Compound; Symmetry; Method; Result
Mo(PO4)F; C2/m; HSE06; computed direct gap Eg^dir 2.16 eV
K2TiF5; Pnma; HSE06; computed direct gap Eg^dir 3.25 eV
CaSnCl6; C2/m; r²SCAN+rVV10; "computed direct gap Eg^dir 3.09 eV; computed fundamental gap including spin–orbit effects 2.93 eV"
CoFeP4O12; C2/c; r²SCAN+U; computed direct gap Eg^dir 2.57 eV